DFT results

We ran DFT (r2SCAN) on Al31GdO48 (space group P1) and found that its mass per unit volume is 4.30 g/cm³, its E_hull (compound itself excluded from the hull) is 132 meV/atom and its cohesive energy (E_coh) is 6.34 eV atom⁻¹. When Hf2PaAcN4 (space group R-3m) is calculated with DFT (r2SCAN), the ⟨γ⟩_Wulff is 1.26 J m-2, the area fraction of the dominant facet family in the Wulff shape is 45 %, the equilibrium crystal shape (ECS) flatness is 1.22, the degree of elongation of the equilibrium particle shape is 1, the degree of sphericity of the equilibrium crystal habit is 0.89 and the formation energy of a 5 nm nanoparticle is -1.540 eV atom⁻¹. When βII-CoLi2SiO4 is calculated with r2SCAN+U, the bulk modulus B is 101 GPa. We ran r2SCAN+rVV10 on ZnSm2BaSe5 (space group I4/mcm) (remark: 4f moments left out) and found that its total magnetic moment per atom is 0.0 μB/atom.